Simulation summary

compound & system & theory & remark & result \\
\hline
BCl$_{3}$(a) → BCl$_{2}$(a) + Cl(a) on the Ru(0001) facet & - & optB88-vdW//rev-vdW-DF2 & not checked against measurements & Δ$_{r}$E for separately adsorbed species -0.93 eV \\
bare (110) face of molybdenum & reaction MoOCl4 → MoCl4* + O* at a full inhibitor layer of 3-hexyne (bound by hexyne → C6H9* + ½ H2; 3.3 per nm²), supercell area of 1.54 nm² & rev-vdW-DF2//r2SCAN+rVV10 & not checked against measurements & reaction energy from the separated reactants to the adsorbed products -1.60 eV \\